First-principles data

r²SCAN+D3(BJ) gives Sn₂SSe₃ [Cm] (remark: doubtful) a hole effective mass (harmonic mean over directions) of 0.618 m_e.